{"formula": "HfPtCd", "sg": "P21/m", "xc": "PBEsol", "D(E) averaged from about 0.4 eV below to about 0.4 eV above E_F [states/eV per atom]": 0.464}
{"formula": "Ti3VAl2C2", "sg": "P-3m1", "case": "P substituting for C (site 3 of 3), 8.33% P", "xc": "PBEsol", "D(E) averaged from about 0.4 eV below to about 0.4 eV above E_F [states/eV per atom]": 0.485}
{"formula": "Cr1 Hf2 Mn3", "sg": "R-3m", "case": "neutral missing Mn atom (V_Mn), supercell size: 24 atoms, reference: pure elements", "xc": "MS-PBEl", "remark": "doubtful: it includes the strain energy of another functional's geometry", "formation energy E_f [eV]": 3.0}
{"formula": "Al3 Pd7", "sg": "P-1", "case": "Hg-on-Al substitution (Hg_Al) (10-fold site), 1 out of 9", "xc": "r2SCAN", "unit cell dimension a [Å]": 4.092, "lattice parameter b [Å]": 5.437, "unit-cell parameter c [Å]": 7.139, "average distance from the impurity site to the 10 nearest atoms [Å]": 2.752, "volume change per atom [%]": 1.898}
{"formula": "Ga2 O8 P1 V1", "sg": "P-4", "xc": "HSE06", "computed VBM–CBM gap [eV]": 5.4}
{"formula": "ordered HgS0.5Se0.25Te0.25", "sg": "I-42m", "case": "As-on-Te substitution (As_Te), 1 out of 4", "xc": "BEEF-vdW", "ΔE_sub [eV]": 1.0}
{"formula": "Nb5 W2", "sg": "I4/mmm", "case": "(100)-oriented surface, 6.4 Å thick film", "xc": "r2SCAN", "avg. NN distance r_NN [Å]": 2.664, "separation of the film's two opposite outermost atomic planes [Å]": 4.922, "minimum interatomic distance [Å]": 2.567}
{"formula": "ordered Sc0.4In0.2Ga0.4N", "sg": "C2/m", "xc": "r2SCAN", "unit cell dimension a [Å]": 9.784, "lattice parameter b [Å]": 4.508, "unit-cell parameter c [Å]": 6.960, "theoretical density [g/cm³]": 6.263, "avg. NN distance r_NN [Å]": 2.125, "angle β between the conventional lattice vectors a and c [deg]": 134.3}